DFT results

Within r2SCAN, TiMoGeSi3 (#99) is found to have a shear modulus of elasticity of 129 GPa and a Young modulus of 308 GPa.

Within r2SCAN, Ba16Ga8TaNb7O48 (Fm-3m) is found to have a shear modulus of elasticity of 92 GPa and a Young modulus of 234 GPa.

CdGa2SiN4 (#148) was studied in r2SCAN, where its shear modulus of elasticity equals 53 GPa and its Young modulus equals 138 GPa.

Within r2SCAN, Nb2Ge (#140) is found to have a shear modulus of elasticity of 94 GPa and a Young modulus of 242 GPa.

Within r2SCAN+rVV10, CsYP2Se6 (P312) is found to have a shear modulus of elasticity of 5 GPa and a Young modulus of 14 GPa.

Cu3In7 (#229) was studied in r2SCAN, where its shear modulus of elasticity equals 14 GPa and its Young modulus equals 40 GPa.

cubic indium germanate was studied in r2SCAN, where its shear modulus of elasticity equals 98 GPa and its Young modulus equals 257 GPa.

Within r2SCAN, NiMoN2 (#194) is found to have a shear modulus of elasticity of 158 GPa and a Young modulus of 399 GPa.